DFT results

ReMo₃S₆Se₂ (P3m1, No. 156), biaxially strained by +4.5% in the (0001) plane
functional: PBE+D3(BJ)
lattice parameter along the a axis: 3.303 Å
lattice constant c: 23.89 Å
density ρ: 6.065 g/cc
average nearest-neighbor distance: 2.441 Å
shortest S nearest-neighbour distance: 2.381 Å
longest S bond length in the first coordination shell: 2.436 Å